Relaxed structures from a DFT study of S on Ge's site at the Lomer edge dislocation in Ge (Fd-3m)

They can include metastable forms and reference structures, such as a clean host or a free molecule. Learned potentials proposed many of the starting structures, and made any amorphous part.

The defect in the dipole's cell (Ge559S, charge +2), relaxed in r2SCAN:
560
Lattice="19.962 -20.1924 -2.0262 19.9653 20.1924 1.9898 0 0 16.0607" pbc="T T T"
Ge 20.057 -18.036 -0.019
Ge 22.159 -16.588 -0.022
Ge 18.183 -16.547 -0.017
Ge 20.492 -12.268 -0.02
Ge 24.502 -12.269 -0.025
Ge 16.594 -12.205 -0.011
Ge 12.64 -12.097 -0.015
Ge 10.645 -10.752 -0.016
Ge 14.657 -10.777 -0.027
Ge 18.566 -10.786 -0.017
Ge 22.502 -10.817 -0.024
Ge 26.571 -10.845 -0.027
Ge 8.648 -6.767 -0.009
Ge 12.643 -6.765 -0.013
Ge 16.518 -6.606 -0.015
Ge 20.394 -6.488 -0.021
Ge 24.427 -6.448 -0.025
Ge 28.558 -6.305 -0.029
Ge 32.663 -6.306 -0.032
Ge 10.644 -5.47 -0.011
Ge 6.783 -5.261 -0.009
Ge 14.508 -5.261 -0.013
Ge 18.355 -5.055 -0.018
Ge 22.335 -5.031 -0.022
Ge 26.401 -4.953 -0.026
Ge 34.818 -4.954 -0.033
Ge 30.61 -4.775 -0.028
Ge 9.4 -1.309 -0.01
Ge 11.892 -1.309 -0.011
Ge 5.638 -0.82 -0.005
Ge 15.652 -0.819 -0.017
Ge 1.609 -0.747 -0.003
Ge 19.683 -0.747 -0.02
Ge 23.721 -0.694 -0.024
Ge 37.501 -0.693 -0.038
Ge 27.818 -0.547 -0.043
Ge 33.403 -0.546 -0.049
Ge 19.691 -19.442 1.989
Ge 22.34 -15.154 1.986
Ge 18.365 -15.129 1.991
Ge 20.402 -13.694 1.987
Ge 24.429 -13.734 1.983
Ge 16.53 -13.577 1.994
Ge 10.646 -9.421 1.997
Ge 14.654 -9.432 1.985
Ge 18.562 -9.394 1.991
Ge 22.501 -9.364 1.984
Ge 26.571 -9.34 1.981
Ge 30.61 -9.332 1.978
Ge 8.632 -8.101 1.996
Ge 12.658 -8.099 1.992
Ge 16.583 -7.986 1.986
Ge 20.49 -7.915 1.987
Ge 24.503 -7.915 1.982
Ge 28.584 -7.824 1.979
Ge 10.646 -4.171 1.997
Ge 6.872 -3.902 1.998
Ge 14.42 -3.902 1.995
Ge 18.168 -3.641 1.99
Ge 22.153 -3.597 1.984
Ge 26.271 -3.482 1.974
Ge 34.951 -3.483 1.968
Ge 30.611 -3.232 1.975
Ge 8.873 -2.596 1.997
Ge 12.418 -2.598 1.996
Ge 5.194 -2.217 2.002
Ge 16.097 -2.216 1.991
Ge 20.046 -2.154 1.989
Ge 24.068 -2.107 1.985
Ge 37.151 -2.107 1.971
Ge 28.247 -1.956 1.978
Ge 32.973 -1.956 1.972
Ge 8.277 1.973 2
Ge 13.015 1.973 1.993
Ge 4.11 2.113 2.004
Ge 17.183 2.114 1.989
Ge 21.199 2.156 1.986
Ge 25.143 2.219 1.988
Ge 36.079 2.22 1.978
Ge 28.818 2.603 1.998
Ge 32.403 2.601 1.997
Ge 10.645 3.243 1.997
Ge 6.306 3.499 2
Ge 14.985 3.498 1.993
Ge 19.096 3.605 1.989
Ge 23.073 3.645 1.987
Ge 26.817 3.906 1.993
Ge 34.403 3.906 1.988
Ge 30.611 4.146 1.998
Ge 8.622 7.83 1.998
Ge 12.672 7.829 1.995
Ge 16.754 7.923 1.991
Ge 20.765 7.924 1.986
Ge 24.662 7.987 1.986
Ge 28.618 8.095 1.978
Ge 10.646 9.338 1.996
Ge 14.684 9.347 1.993
Ge 18.753 9.374 1.989
Ge 22.69 9.407 1.984
Ge 26.598 9.414 1.969
Ge 24.739 13.586 1.983
Ge 16.832 13.743 1.992
Ge 20.863 13.704 1.988
Ge 22.901 15.136 1.986
Ge 18.921 15.162 1.989
Ge 20.057 -18.035 3.996
Ge 22.16 -16.588 3.993
Ge 18.182 -16.548 3.996
Ge 20.495 -12.266 3.996
Ge 24.504 -12.267 3.99
Ge 16.593 -12.205 3.999
Ge 12.659 -12.079 4.002
Ge 10.645 -10.759 4.003
Ge 14.666 -10.763 4
Ge 18.566 -10.788 3.998
Ge 22.504 -10.815 3.992
Ge 26.572 -10.844 3.989
Ge 8.648 -6.772 4.005
Ge 12.643 -6.77 4.001
Ge 16.511 -6.618 3.999
Ge 20.394 -6.488 3.994
Ge 24.428 -6.444 3.987
Ge 28.558 -6.303 3.985
Ge 32.662 -6.303 3.982
Ge 10.644 -5.474 4.003
Ge 6.784 -5.264 4.005
Ge 14.507 -5.264 4.001
Ge 18.349 -5.063 3.996
Ge 22.335 -5.03 3.992
Ge 26.403 -4.948 3.985
Ge 34.816 -4.948 3.978
Ge 30.609 -4.771 3.984
Ge 9.4 -1.309 4.004
Ge 11.892 -1.309 4.003
Ge 5.64 -0.82 4.01
Ge 15.65 -0.819 3.998
Ge 1.612 -0.746 4.012
Ge 19.681 -0.746 3.996
Ge 23.719 -0.693 3.993
Ge 37.503 -0.692 3.979
Ge 27.821 -0.555 3.991
Ge 33.4 -0.554 3.985
Ge 7.867 0.558 4.007
Ge 13.423 0.558 4
Ge 3.765 0.696 4.012
Ge 17.526 0.697 3.996
Ge 21.563 0.75 3.994
Ge 25.594 0.823 3.994
Ge 35.627 0.824 3.983
Ge 29.364 1.304 3.995
Ge 31.857 1.304 3.994
Ge 10.646 4.778 4.004
Ge 6.439 4.961 4.008
Ge 14.855 4.96 4.001
Ge 18.916 5.038 3.996
Ge 22.892 5.062 3.994
Ge 26.738 5.274 3.994
Ge 34.483 5.274 3.99
Ge 30.612 5.494 3.992
Ge 8.595 6.312 4.005
Ge 12.697 6.311 4.003
Ge 16.825 6.457 3.999
Ge 20.854 6.498 3.995
Ge 24.725 6.615 3.991
Ge 28.606 6.772 3.99
Ge 32.616 6.774 3.987
Ge 18.756 10.826 3.997
Ge 22.695 10.799 3.992
Ge 26.603 10.758 3.981
Ge 14.686 10.851 4.001
Ge 24.674 12.206 3.984
Ge 16.753 12.276 3.999
Ge 20.765 12.277 3.994
Ge 12.672 12.368 4.002
Ge 19.106 16.596 3.996
Ge 23.089 16.551 3.995
Ge 21.211 18.038 3.995
Ge 19.692 -19.444 6.002
Ge 22.34 -15.155 6.001
Ge 18.365 -15.129 6.002
Ge 20.402 -13.694 6.001
Ge 24.429 -13.735 5.998
Ge 16.53 -13.578 6.005
Ge 10.646 -9.421 6.009
Ge 14.654 -9.432 6.014
Ge 18.562 -9.394 6.005
Ge 22.503 -9.361 6
Ge 26.572 -9.338 5.996
Ge 30.61 -9.33 5.993
Ge 8.632 -8.1 6.014
Ge 12.658 -8.099 6.01
Ge 16.583 -7.985 6.012
Ge 20.491 -7.913 6.003
Ge 24.506 -7.91 5.998
Ge 28.584 -7.821 5.994
Ge 10.645 -4.171 6.01
Ge 6.873 -3.902 6.012
Ge 14.42 -3.902 6.008
Ge 18.167 -3.641 6.001
Ge 22.151 -3.598 6
Ge 26.265 -3.491 5.996
Ge 34.956 -3.491 5.989
Ge 30.611 -3.237 5.992
Ge 8.873 -2.596 6.011
Ge 12.418 -2.598 6.01
Ge 5.195 -2.217 6.016
Ge 16.096 -2.216 6.005
Ge 20.045 -2.155 6.002
Ge 24.066 -2.109 6
Ge 37.153 -2.109 5.985
Ge 28.24 -1.973 5.995
Ge 32.981 -1.973 5.989
Ge 8.278 1.973 6.015
Ge 13.014 1.973 6.008
Ge 4.111 2.114 6.019
Ge 17.182 2.114 6.004
Ge 21.199 2.157 6
Ge 25.146 2.222 5.998
Ge 36.075 2.223 5.988
Ge 28.832 2.606 5.993
Ge 32.39 2.605 5.992
Ge 10.645 3.243 6.012
Ge 6.307 3.499 6.015
Ge 14.984 3.498 6.008
Ge 19.095 3.605 6.004
Ge 23.074 3.644 6
Ge 26.826 3.904 5.994
Ge 34.394 3.904 5.99
Ge 30.611 4.168 5.992
Ge 8.622 7.831 6.013
Ge 12.672 7.83 6.01
Ge 16.753 7.924 6.007
Ge 20.762 7.926 6.002
Ge 24.663 7.987 5.997
Ge 28.599 8.112 5.994
Ge 10.646 9.339 6.012
Ge 14.683 9.348 6.009
Ge 18.751 9.376 6.006
Ge 22.69 9.405 5.999
Ge 26.59 9.428 5.996
Ge 24.746 13.574 5.997
Ge 16.83 13.747 6.004
Ge 20.863 13.704 6.002
Ge 22.906 15.129 6
Ge 18.922 15.163 6.003
Ge 20.057 -18.037 8.01
Ge 22.159 -16.588 8.008
Ge 18.183 -16.547 8.008
Ge 20.493 -12.267 8.01
Ge 24.503 -12.268 8.006
Ge 16.593 -12.205 8.01
Ge 12.639 -12.097 8.018
Ge 10.645 -10.752 8.022
Ge 14.657 -10.776 8.026
Ge 18.566 -10.786 8.012
Ge 22.503 -10.815 8.007
Ge 26.571 -10.844 8.004
Ge 8.648 -6.767 8.019
Ge 12.643 -6.765 8.015
Ge 16.518 -6.605 8.014
Ge 20.394 -6.487 8.01
Ge 24.429 -6.444 8.008
Ge 28.559 -6.302 8.003
Ge 32.662 -6.303 8
Ge 10.644 -5.469 8.018
Ge 6.783 -5.261 8.021
Ge 14.508 -5.261 8.017
Ge 18.355 -5.054 8.011
Ge 22.335 -5.029 8.009
Ge 26.404 -4.947 8.007
Ge 34.815 -4.948 8
Ge 30.61 -4.771 8.001
Ge 9.4 -1.309 8.018
Ge 11.892 -1.31 8.018
Ge 5.64 -0.82 8.024
Ge 15.65 -0.819 8.012
Ge 1.613 -0.748 8.026
Ge 19.68 -0.748 8.01
Ge 23.718 -0.693 8.006
Ge 37.503 -0.692 7.992
Ge 27.821 -0.555 8
Ge 33.401 -0.554 7.993
Ge 7.868 0.558 8.022
Ge 13.423 0.558 8.015
Ge 3.765 0.696 8.026
Ge 17.526 0.697 8.011
Ge 21.562 0.749 8.006
Ge 25.594 0.823 8.001
Ge 35.628 0.824 7.991
Ge 29.364 1.303 7.991
Ge 31.857 1.303 7.99
Ge 10.646 4.778 8.019
Ge 6.439 4.96 8.023
Ge 14.854 4.96 8.015
Ge 18.916 5.038 8.011
Ge 22.892 5.062 8.006
Ge 26.738 5.274 7.995
Ge 34.484 5.274 7.991
Ge 30.612 5.495 7.992
Ge 8.595 6.311 8.021
Ge 12.696 6.311 8.018
Ge 16.825 6.457 8.014
Ge 20.854 6.498 8.009
Ge 24.726 6.615 8.002
Ge 28.606 6.772 7.999
Ge 32.616 6.774 7.996
Ge 18.754 10.83 8.013
Ge 22.694 10.799 8.006
Ge 26.602 10.759 8.01
Ge 14.686 10.853 8.016
Ge 24.673 12.207 8.01
Ge 16.75 12.282 8.015
Ge 20.764 12.279 8.009
Ge 12.672 12.371 8.018
Ge 19.107 16.594 8.012
Ge 23.09 16.551 8.006
Ge 21.212 18.037 8.007
Ge 19.686 -19.443 10.017
Ge 22.338 -15.156 10.016
Ge 18.364 -15.132 10.017
Ge 20.401 -13.694 10.018
Ge 24.428 -13.735 10.013
Ge 16.541 -13.568 10.02
Ge 10.646 -9.41 10.024
Ge 14.662 -9.417 10.02
Ge 18.563 -9.393 10.02
Ge 22.502 -9.364 10.014
Ge 26.571 -9.34 10.011
Ge 30.61 -9.332 10.008
Ge 8.629 -8.094 10.028
Ge 12.661 -8.092 10.024
Ge 16.591 -7.975 10.02
Ge 20.492 -7.914 10.018
Ge 24.504 -7.914 10.013
Ge 28.584 -7.823 10.009
Ge 10.645 -4.169 10.026
Ge 6.872 -3.9 10.028
Ge 14.421 -3.9 10.024
Ge 18.17 -3.638 10.019
Ge 22.153 -3.597 10.016
Ge 26.27 -3.482 10.017
Ge 34.951 -3.483 10.011
Ge 30.611 -3.232 10.01
Ge 8.873 -2.594 10.027
Ge 12.418 -2.596 10.026
Ge 5.194 -2.216 10.032
Ge 16.098 -2.214 10.021
Ge 20.047 -2.152 10.019
Ge 24.068 -2.107 10.015
Ge 37.151 -2.107 10
Ge 28.247 -1.956 10.013
Ge 32.973 -1.956 10.006
Ge 8.277 1.973 10.03
Ge 13.015 1.973 10.023
Ge 4.11 2.113 10.034
Ge 17.183 2.113 10.019
Ge 21.199 2.155 10.014
Ge 25.143 2.219 10.007
Ge 36.079 2.22 9.997
Ge 28.818 2.602 9.988
Ge 32.403 2.601 9.987
Ge 10.645 3.243 10.027
Ge 6.306 3.498 10.03
Ge 14.985 3.498 10.023
Ge 19.096 3.604 10.018
Ge 23.072 3.644 10.012
Ge 26.817 3.906 9.996
Ge 34.403 3.906 9.992
Ge 30.611 4.145 9.985
Ge 8.622 7.83 10.028
Ge 12.672 7.83 10.025
Ge 16.754 7.924 10.022
Ge 20.764 7.925 10.016
Ge 24.662 7.987 10.007
Ge 28.617 8.095 10.01
Ge 10.646 9.339 10.027
Ge 14.684 9.348 10.024
Ge 18.752 9.376 10.02
Ge 22.69 9.407 10.013
Ge 26.598 9.415 10.022
Ge 24.739 13.587 10.011
Ge 16.829 13.748 10.025
Ge 20.862 13.705 10.018
Ge 22.9 15.137 10.015
Ge 18.921 15.163 10.02
Ge 20.029 -18.035 12.026
Ge 22.142 -16.588 12.023
Ge 18.148 -16.543 12.026
Ge 20.495 -12.267 12.025
Ge 24.503 -12.268 12.021
Ge 16.596 -12.202 12.03
Ge 12.662 -12.054 12.032
Ge 18.569 -10.785 12.028
Ge 22.504 -10.816 12.022
Ge 26.572 -10.844 12.019
Ge 10.645 -10.741 12.033
Ge 14.678 -10.75 12.03
Ge 8.648 -6.764 12.035
Ge 12.643 -6.763 12.032
Ge 16.517 -6.607 12.03
Ge 20.394 -6.488 12.025
Ge 24.427 -6.448 12.02
Ge 28.558 -6.305 12.017
Ge 32.663 -6.305 12.014
Ge 10.644 -5.468 12.034
Ge 6.782 -5.259 12.036
Ge 14.509 -5.259 12.032
Ge 18.354 -5.056 12.027
Ge 22.335 -5.031 12.023
Ge 26.401 -4.953 12.019
Ge 34.818 -4.954 12.011
Ge 30.609 -4.774 12.013
Ge 9.4 -1.308 12.035
Ge 11.892 -1.308 12.034
Ge 5.638 -0.82 12.04
Ge 15.652 -0.819 12.029
Ge 1.609 -0.746 12.043
Ge 19.684 -0.746 12.027
Ge 23.721 -0.694 12.024
Ge 37.501 -0.693 12.01
Ge 27.819 -0.547 12.033
Ge 33.403 -0.546 12.027
Ge 7.866 0.558 12.037
Ge 13.425 0.558 12.03
Ge 3.762 0.696 12.041
Ge 17.529 0.697 12.026
Ge 21.568 0.75 12.022
Ge 25.596 0.825 12.014
Ge 35.626 0.826 12.004
Ge 29.372 1.323 11.992
Ge 31.849 1.324 11.992
Ge 10.646 4.779 12.034
Ge 6.437 4.96 12.038
Ge 14.856 4.959 12.031
Ge 18.918 5.037 12.026
Ge 22.892 5.059 12.02
Ge 26.718 5.271 11.997
Ge 34.502 5.271 11.993
Ge 30.61 5.524 11.953
Ge 8.595 6.311 12.036
Ge 12.697 6.311 12.033
Ge 16.826 6.456 12.03
Ge 20.854 6.498 12.026
Ge 24.714 6.624 12.017
Ge 28.577 6.774 12.047
Ge 32.644 6.774 12.045
Ge 18.755 10.827 12.028
Ge 22.693 10.8 12.021
Ge 26.594 10.774 12.016
Ge 14.686 10.852 12.031
Ge 24.666 12.217 12.018
Ge 16.752 12.277 12.03
Ge 20.763 12.278 12.024
Ge 12.672 12.369 12.032
Ge 19.105 16.596 12.028
Ge 23.088 16.553 12.024
Ge 21.209 18.04 12.024
Ge 19.687 -19.443 14.036
Ge 22.338 -15.156 14.031
Ge 18.364 -15.132 14.036
Ge 20.401 -13.694 14.031
Ge 24.427 -13.735 14.028
Ge 16.541 -13.568 14.04
Ge 10.646 -9.411 14.043
Ge 14.663 -9.417 14.04
Ge 18.563 -9.393 14.037
Ge 22.502 -9.364 14.03
Ge 26.571 -9.34 14.026
Ge 30.61 -9.332 14.023
Ge 8.629 -8.094 14.043
Ge 12.661 -8.092 14.039
Ge 16.591 -7.975 14.039
Ge 20.492 -7.914 14.033
Ge 24.504 -7.915 14.028
Ge 28.584 -7.824 14.025
Ge 10.645 -4.169 14.042
Ge 6.872 -3.9 14.044
Ge 14.421 -3.9 14.04
Ge 18.169 -3.639 14.034
Ge 22.151 -3.599 14.031
Ge 26.264 -3.493 14.026
Ge 34.958 -3.493 14.02
Ge 30.611 -3.243 14.023
Ge 8.873 -2.594 14.042
Ge 12.418 -2.596 14.041
Ge 5.194 -2.216 14.048
Ge 16.098 -2.215 14.036
Ge 20.047 -2.154 14.034
Ge 24.067 -2.11 14.03
Ge 37.153 -2.11 14.016
Ge 28.243 -1.976 14.026
Ge 32.977 -1.976 14.019
Ge 8.273 1.973 14.046
Ge 13.019 1.973 14.038
Ge 4.098 2.114 14.05
Ge 17.195 2.114 14.034
Ge 21.227 2.156 14.031
Ge 25.195 2.216 14.028
Ge 36.027 2.217 14.018
Ge 28.838 2.603 14.023
Ge 32.382 2.603 14.022
Ge 10.645 3.244 14.042
Ge 6.3 3.499 14.045
Ge 14.991 3.498 14.039
Ge 19.113 3.604 14.034
Ge 23.107 3.649 14.03
Ge 26.844 3.953 14.024
Ge 34.377 3.953 14.021
S 30.61 4.187 14.022
Ge 8.622 7.83 14.043
Ge 12.672 7.829 14.04
Ge 16.753 7.923 14.037
Ge 20.762 7.925 14.032
Ge 24.66 7.99 14.027
Ge 28.595 8.138 14.025
Ge 10.646 9.338 14.042
Ge 14.683 9.347 14.039
Ge 18.751 9.375 14.035
Ge 22.687 9.408 14.029
Ge 26.577 9.441 14.026
Ge 24.74 13.586 14.027
Ge 16.832 13.744 14.037
Ge 20.863 13.704 14.033
Ge 22.901 15.136 14.031
Ge 18.921 15.162 14.034
Ge 13.424 0.558 16.046
Ge 17.529 0.697 16.043
Ge 21.567 0.749 16.04
Ge 25.596 0.825 16.042
Ge 35.626 0.826 16.032
Ge 10.646 4.778 16.05
Ge 14.856 4.959 16.046
Ge 18.918 5.037 16.041
Ge 22.893 5.06 16.039
Ge 34.503 5.271 16.048
Ge 12.697 6.31 16.048
Ge 16.826 6.456 16.044
Ge 20.855 6.498 16.039
Ge 24.714 6.624 16.036
Ge 28.578 6.773 16.002
Ge 32.644 6.774 15.999
Ge 18.755 10.827 16.043
Ge 22.694 10.8 16.037
Ge 26.594 10.774 16.037
Ge 14.686 10.851 16.047
Ge 24.666 12.217 16.037
Ge 16.752 12.277 16.045
Ge 20.763 12.278 16.04
Ge 12.672 12.368 16.048
Ge 19.107 16.593 16.042
Ge 23.088 16.553 16.039
Ge 21.21 18.038 16.039
Ge 7.866 0.558 16.054
Ge 3.762 0.696 16.058
Ge 29.371 1.324 16.054
Ge 31.849 1.323 16.053
Ge 6.437 4.96 16.053
Ge 26.719 5.271 16.052
Ge 30.612 5.523 16.091
Ge 8.595 6.311 16.051
